Computed values

The (10-11) surface of As3Pd4Se5 (R3, rhombohedral) was studied in DFT (r2SCAN), where its surface formation energy equals 0.41 J/m².
The (102) surface of Cd2SiTe4 (I-4) was studied in r²SCAN+rVV10, where its surface formation energy equals 0.51 J/m².
The (010) surface of CuS3TlZr (Cmcm, orthorhombic) was studied in DFT (r2SCAN), where its surface formation energy equals 0.19 J/m².
Within DFT (r2SCAN), the (001) surface of Hf3ZnO (Cmcm) is found to have a surface formation energy of 2.04 J/m².
Within DFT (r2SCAN), the (11-21) surface of Mn6Si2B (P-62m) is found to have a surface formation energy of 1.91 J/m².
The (301) surface of SSeSi (C2/m, monoclinic) was studied in r²SCAN+rVV10, where its surface formation energy equals 0.12 J/m².
The (110) surface of Mo3Si4Y2 (P21/c, monoclinic) was studied in DFT (r2SCAN), where its surface formation energy equals 1.97 J/m².
Within r²SCAN+rVV10, the (111) surface of Lu2MgSe4 (Fd-3m, cubic) is found to have a surface formation energy of 0.87 J/m².
Within DFT (r2SCAN), the (100) surface of Mg2SSe2Zn (Cmc21, orthorhombic) is found to have a surface formation energy of 0.49 J/m².
The (0001) surface of Ba3FeO9Ta2 (P-3m1, trigonal) was studied in DFT (r2SCAN) (remark: may be polar), where its surface formation energy equals 1.38 J/m².
The (001) surface of CaCd2HgSe4 (I-42m, tetragonal) was studied in r²SCAN+rVV10 (remark: perhaps lowered by a distortion), where its surface formation energy equals 0.42 J/m².
Within r²SCAN+rVV10, the (101) surface of La3In4Ge (I4/mcm) is found to have a surface formation energy of 1.05 J/m².
The (10-11) surface of GaNb2Ni3 (P63/mmc, hexagonal) was studied in DFT (r2SCAN), where its surface formation energy equals 2.41 J/m².
Within DFT (r2SCAN), the (112) surface of AlNi6W (P4/mmm, tetragonal) (non-spin-polarized) is found to have a surface formation energy of 2.25 J/m².
The (211) surface of CaNaP (F-43m, cubic) was studied in DFT (r2SCAN), where its surface formation energy equals 0.82 J/m².
The (100) surface of Ba11Bi14Cd8 (C2/m, monoclinic) was studied in DFT (r2SCAN), where its surface formation energy equals 0.37 J/m².
The (001) surface of ordered Mg0.25Cd0.25Zn0.5Te (I-42m, tetragonal) was studied in r²SCAN+rVV10, where its surface formation energy equals 0.48 J/m².
Within DFT (r2SCAN), the (21-31) surface of Chevrel-phase Mo6NaSe8 is found to have a surface formation energy of 0.42 J/m².
The (100) surface of Tm4NiIn (F-43m) (no spin) was studied in DFT (r2SCAN), where its surface formation energy equals 1.29 J/m².
Within DFT (r2SCAN), the (121) surface of Cu3Ti (Pmmn, orthorhombic) is found to have a surface formation energy of 1.96 J/m².
The (211) surface of BaO4Se (Pnma, orthorhombic) was studied in r²SCAN+rVV10, where its surface formation energy equals 0.59 J/m².
The (100) surface of CaMnO3 (Pnma, orthorhombic) was studied in r²SCAN+U, where its surface formation energy equals 1.39 J/m².
Within DFT (r2SCAN), the (0001) surface of Lu5Pb3 (P63/mcm, hexagonal) is found to have a surface formation energy of 1.05 J/m².
The (110) surface of Ga2AlN3 (Cmc21) was studied in DFT (r2SCAN), where its surface formation energy equals 2.11 J/m².
The (012) surface of Ca4Cu3Mn2O4S4 (Ibam, orthorhombic) was studied in DFT (r2SCAN), where its surface formation energy equals 0.86 J/m².
The (10-13) surface of B4HfHo (P6/mmm, hexagonal) was studied in DFT (r2SCAN), where its surface formation energy equals 2.77 J/m².
Within DFT (r2SCAN), the (010) surface of IrSbS (Pca21) is found to have a surface formation energy of 0.88 J/m².
The (0001) surface of hexagonal perovskite Ba5Nb4O15 was studied in DFT (r2SCAN), where its surface formation energy equals 0.66 J/m².
The (103) surface of N2ScTi2 (Immm, orthorhombic) was studied in DFT (r2SCAN), where its surface formation energy equals 1.60 J/m².
The (0001) surface of S3Sb10 (R-3m, rhombohedral) was studied in r²SCAN+D4, where its surface formation energy equals 0.19 J/m².
The (11-20) surface of bromellite (BeO) was studied in r²SCAN+rVV10, where its surface formation energy equals 1.84 J/m².
The (100) surface of CaOs2Al10 (Cmcm) was studied in DFT (r2SCAN), where its surface formation energy equals 1.35 J/m².